Computed values

According to OFR2, Pt2 Sr1 Zn3 (Cmcm) (remark: doubtful: it includes the strain energy of another functional's geometry) has an energy difference ΔE with respect to the P6/mmm phase of -8.99 meV per atom.